When an O atom (bonded to 1 Ga and 3 Zn; 2.73 Å from the defect) at interstitial H (charge -1; as H on metal; nearest metals Ga at 1.7 Å, Zn at 1.8 Å, Ga at 2.5 Å, In at 2.9 Å and In at 3.2 Å) in non-crystalline InGaZnO<sub>4</sub> formed by cooling at 3 kelvin per picosecond is calculated with r²SCAN (remark: such values missed their lab check; a learned potential made the glass; usually not the lowest form at this charge), the quadrupole coupling C_Q of ¹⁷O is -3.25 MHz and the field-gradient asymmetry η is 0.85.